Calculations on 2H-niobium diselenide (No. 194) with r2SCAN+rVV10 yield a magnetic moment per atom of 0.3 μB per atom.
With DFT-r2SCAN, we obtain for FeAl₂S₄ (iron thioaluminate) (No. 121) a magnetic moment per atom of 0.0 μB per atom.
Calculations on Ti₅Bi (No. 189) with DFT-r2SCAN yield a magnetic moment per atom of 0.0 μB per atom.
With DFT-r2SCAN, we obtain for Ti₃Co₂Zn (No. 123) a magnetic moment per atom of 0.0 μB per atom.
Calculations on TaV3Ru4 (R-3m) with DFT-r2SCAN yield a magnetic moment per atom of 0.4 μB per atom.
Calculations on NbCrMnAl (F-43m) with DFT-r2SCAN yield a magnetic moment per atom of 0.8 μB per atom.
With DFT-r2SCAN, we obtain for BaCaMg (No. 129) a magnetic moment per atom of 0.2 μB per atom.
Calculations on V₂Mn₂Ga (No. 107) with DFT-r2SCAN yield a magnetic moment per atom of 0.2 μB per atom.